DFT results

When Hf1 Mg1 O5 Si1 (Cc) is calculated with r2SCAN, the shortest distance from Mg to its first shell of neighbours is 1.958 Å and the longest distance from Mg to its first shell of neighbours is 2.199 Å.
When MgCd2ZnSe4 (Pm) is calculated with r2SCAN, the shortest distance from Mg to its first shell of neighbours is 2.566 Å and the longest distance from Mg to its first shell of neighbours is 2.624 Å.